DFT results

compound, symmetry, experiment, method, result
Na4B2O5, C2/c, -, DFT (r2SCAN), calculated direct gap Eg^dir 4.58 eV
SrAgP, P63/mmc, -, DFT (PBE), calculated direct gap Eg^dir 0.11 eV
Li3SbTe3, R3m, -, hybrid DFT (HSE06), calculated direct gap Eg^dir 2.05 eV; volumetric mass density 4.39 g cm⁻³; energy relative to the most stable decomposition products 70 meV/atom
InZn2NaTe4, I-42m, -, hybrid DFT (HSE06), calculated direct gap Eg^dir 1.92 eV
Pb2SBr2, P-3m1, -, hybrid DFT (HSE06), calculated direct gap Eg^dir 2.07 eV
Rb2Ge2O5, R32, -, hybrid DFT (HSE06), calculated direct gap Eg^dir 5.07 eV
ScTeCl, Pmmn, -, hybrid DFT (HSE06), calculated direct gap Eg^dir 1.39 eV
Hg4CsP3, Amm2, -, hybrid DFT (HSE06), calculated direct gap Eg^dir 1.20 eV
ordered W0.5Mo0.5O3, Pm, -, hybrid DFT (HSE06), calculated direct gap Eg^dir 3.84 eV
ZrLaF7, P2_1, -, hybrid DFT (HSE06), calculated direct gap Eg^dir 8.60 eV
TaBO4 (tantalum orthoborate), I4_1/amd, -, hybrid DFT (HSE06), calculated direct gap Eg^dir 5.29 eV; bandgap calculated with spin–orbit coupling (SOC) 5.25 eV
NaTaO3, R-3, "NaTaO3 (perovskite, Pnma): band gap = 4.0 eV (approximate)", hybrid DFT (HSE06), calculated direct gap Eg^dir 6.40 eV
PtNa2Te2, Immm, -, hybrid DFT (HSE06), calculated direct gap Eg^dir 1.54 eV
CsTeO2F, Cm, -, hybrid DFT (HSE06), calculated direct gap Eg^dir 3.38 eV
Ca3Li2Ge2Te6, R-3m, -, r2SCAN+rVV10, calculated direct gap Eg^dir 1.83 eV
Al4O9B2, Cmc2_1, -, hybrid DFT (HSE06), calculated direct gap Eg^dir 7.28 eV